Simulation summary

Nb3VO10 (space group Pm)
functional: MS1
remark: doubtful
hole mass (harmonic mean over directions): 2.942 m_e

Ge3S2Se2Sn (11-20) surface (space group R3m), thickness t = 5.9 Å
functional: PET-OMat-S (machine-learned potential)
surface energy: 0.33 J/m2

Ge2SiTi5 (space group Fmmm), neutral antisite Ge on the Ti sublattice (14-fold site), 32 atoms per supercell
functional: DFT (PBEsol)
density of states within about 0.4 eV of the Fermi level: 0.917 states/eV per atom

Sb2Sc3Te, (010) film, ≈12-Å-thick layer, film plane {110} in the underlying cubic frame, outermost Sb exchanged for Nb
functional: SOGGA
density of states within about 0.2 eV of the Fermi level: 1.486 states/eV per atom

Al2MoO6 (space group P42/mnm)
functional: r2SCAN meta-GGA
lattice constant a: 4.485 Å
lattice constant c: 8.575 Å

NbTe8Zr3 (space group R-3m), sheet, 1L
functional: r2SCAN+D3(BJ)
mean distance to the nearest neighbour: 2.861 Å
height between the outermost atoms: 3.642 Å
lattice constant a: 7.795 Å

Ge6MgRh4 (space group I-42m), neutral interstitial N atom, 33-atom supercell, elemental reference states
functional: optB88-vdW
remark: doubtful: it includes the strain energy of another functional's geometry
formation energy: 1.54 eV

Al3B2InP6 (space group P1), neutral Al vacancy defect (site 2 of 3), 24-atom supercell, elemental reference states
functional: DFT (PBEsol)
remark: doubtful: the cell, or its vacuum, may be too small for this result
formation energy: 2.62 eV